Computed values

Q: What does PBEsol on r2SCAN+rVV10 geometries give for a vacancy of O at the 180° domain wall on (100) in polar orthorhombic (Pca21) ZrO2 (with the tetragonal pattern reversed and the polar layers in register, charge +2, defect at (0.25, 0.25, 0.25) of the non-polar parent's cell, 4-fold O site, one defect per 51 Å² of wall) (remark: not checked against measurements; the wall slides freely from some places; uncorrected for its images' field, which can attract the wall)?
A: The defect–domain-wall binding energy (positive = attractive) is 0.311 eV.

Q: What does HISS give for a-InGaZnO (In:Ga:Zn = 1:3:2) with one O atom replaced by N (at an O site originally bonded to Ga at 1.82 Å, Ga at 1.88 Å, Zn at 1.94 Å, Fermi level at the conduction band minimum, against ½N2 and ½O2) (remark: a learned potential made the glass; not checked against measurements, and a related check on crystals missed; one site in one model)?
A: The defect formation energy, q = +1 is 6.72 eV and the defect formation energy, q = -1 is 3.50 eV.

Q: What does r²SCAN give for P replacing S adjacent to O replacing S in molybdenite (MoS2) [P63/mmc, #194] (2H polytype, at the measured lattice, charge -1)?
A: The mean Bader charge on 3 Mo atoms at 1.8 Å from the defect centre is 1.30 e, the mean Bader charge on 6 S atoms at 3.4 Å from the defect centre is -0.65 e and the mean Bader charge on 6 S atoms at 3.6 Å from the defect centre is -0.65 e.

Q: What does ωB97M-V//ωB97X-D3(BJ) give for gaseous Nb(NtBu)H⁺ (cation of: (tert-butylimido)hydridoniobium)?
A: The multiplicity of the most stable spin state is 2.

Task: estimate the r2SCAN+rVV10 result for the band of the bend of NH bonded to three Al (the 4th highest in wavenumber of 4 such; one mode per cell) at the reacting site after the step N-H* + SiMe3(NMe2) → N-SiMe3* + HNMe2 on saturated AlN(10-10) with one Al–NH2 bond per topmost Al and one N–H bond per topmost N (0.9 nm² cell) (remark: the product may have lower forms).
Answer: contribution of the assigned motion to the band 74 %

Q: What does harmonic transition-state theory on RPBE//rev-vdW-DF2 give for the reaction SiClF2* → SiClF* + F* on Si-terminated CoSi2(111)?
A: The lg(k_fwd/s⁻¹) at 200 °C is 6.4, the lg(k_fwd/s⁻¹) at 300 °C is 7.5, the lg(k_fwd/s⁻¹) at 400 °C is 8.3 and the log10 k_b (s⁻¹ per site, unit coverages) at 300 °C is 10.7.

Task: estimate the LAK on r2SCAN geometries result for an In atom (bonded to 5 O; 2.51 Å from the defect) at an O vacancy (charge 0; the missing O was bonded to 2 In and 2 Zn; nearest metals Zn at 1.6 Å, Zn at 1.9 Å, In at 2.1 Å, In at 2.5 Å and Ga at 3.4 Å) in amorphous phase of In-Ga-Zn-O with 2:1:1 cation stoichiometry (remark: such values missed their lab check, which had only other elements; a learned potential made the glass).
Answer: QCC C_Q for In-115 -155 MHz

Q: What does rev-vdW-DF2 give for Mo(CO)3 adspecies on the Si termination of Mo5Si3(110) (remark: this method missed its lab check)?
A: The formation energy referenced to solid Mo and gas-phase CH4, H2O and H2 is 4.24 eV.